Computed values

Sr3Mg2P4 (C2/m) / LAK / theoretical E_g^dir 0.358 eV
C6H3I2NSe3 (P-1) / HSE06+D3 / theoretical E_g^dir 1.015 eV
α-Zn3P2 (P4_2/nmc), (001)-plane biaxial strain: -3%, cell clamped out of plane / GW (G0W0@r2SCAN) / theoretical E_g^dir 0.898 eV; vs measured: unstrained Zn3P2 (P42/nmc): band gap 1.5 eV
CaSnTeO6 (P312), +3% strain along the [1-100] axis, no transverse cell relaxation / RS-DDH / theoretical E_g^dir 5.605 eV